(11-20) Ba4IrCuZn2 surface (#187), t_film = 6.6 Å | PBEsol | vacuum work function: 2.6 eV
BaLa2O2 (I4/mmm), (100) surface, 8.3 Å film | AM05 | vacuum work function: 0.7 eV
Cr8Ru5, (10-11) thin film, around 8 angstroms thick, outermost chromium swapped out for tantalum | HSE06 | vacuum work function: 4.2 eV
(11-20) Y4CuZn2Ga surface (#166), t_film = 12.4 Å | r2SCAN+SOC | vacuum work function: 3.6 eV